Computed values

| Compound | Space group | Case | measured | Functional | Calculated bandgap energy [eV] |
|---|---|---|---|---|---|
| ordered Ga0.75Al0.25N | #215 | +2% (001) biaxial strain | Ga0.75Al0.25N (alloy, amorphous): optical gap = 4.1 eV (film, from transmission cutoff near 300 nm, UV-visible transmission) | PBE0@PBE | 4.05 |